First-principles data

SiSn (space group C2), (100) face, H-terminated 13.2 Å slab / DFT (r2SCAN) / electron affinity 3.49 eV
PtSn2S6 (space group C2/m), free-standing 2D crystal, 1-layer / DFT (LDA) / electron affinity 5.14 eV
alpha-VNaO3, (001) face, 11.1 Å thick / r2SCAN+D3(BJ) / electron affinity 3.76 eV
ZnSe (space group Pmmn), (010) surface, 18.4 Å film / DFT (PBEsol) / electron affinity 4.07 eV [lab value: ZnSe (F-43m): electron affinity 4.09 eV (approximate value)]